{"compound": "monoclinic ordered Ga0.5Al0.5As", "space_group": "Cm", "method": "r²SCAN", "average of the 4 shortest interatomic distances from the As site [angstrom]": 2.457}
{"compound": "monoclinic Sc3InGa2Al4As10", "space_group": "C2", "method": "HSE06", "average of the 4 shortest interatomic distances from the As site [angstrom]": 2.534}
{"compound": "Ga2Al2N3As", "space_group": "Cm", "method": "r²SCAN", "average of the 4 shortest interatomic distances from the As site [angstrom]": 2.287}
{"compound": "monoclinic BaAsTe2F", "space_group": "C2/m", "method": "r2SCAN+D3(BJ)", "average of the 4 shortest interatomic distances from the As site [angstrom]": 2.845}
{"compound": "monoclinic ordered In0.125Ga0.125Al0.75As", "space_group": "Cm", "method": "HSE06", "average of the 4 shortest interatomic distances from the As site [angstrom]": 2.481}
{"compound": "monoclinic Ga3AlN3As", "space_group": "Pm", "method": "r²SCAN", "average of the 4 shortest interatomic distances from the As site [angstrom]": 2.306}
{"compound": "monoclinic CoAsS", "space_group": "P21/c", "method": "r²SCAN", "average of the 4 shortest interatomic distances from the As site [angstrom]": 2.330}
{"compound": "RbAsI4O12", "space_group": "C2", "method": "HSE06", "average of the 4 shortest interatomic distances from the As site [angstrom]": 1.939}
{"compound": "monoclinic ordered In0.75Al0.25As", "space_group": "Cm", "method": "r²SCAN", "average of the 4 shortest interatomic distances from the As site [angstrom]": 2.599}
{"compound": "monoclinic Ga3Al2N4As", "space_group": "Cm", "method": "GGA-PBEsol", "average of the 4 shortest interatomic distances from the As site [angstrom]": 2.335}
{"compound": "monoclinic ordered In0.5Ga1.5Al2NAs3", "space_group": "Cm", "method": "r²SCAN", "average of the 4 shortest interatomic distances from the As site [angstrom]": 2.468}
{"compound": "tetragonal BiAsO4", "space_group": "I41/amd", "method": "HSE06", "remark": "doubtful: two programs disagree under PBEsol", "average of the 4 shortest interatomic distances from the As site [angstrom]": 1.696}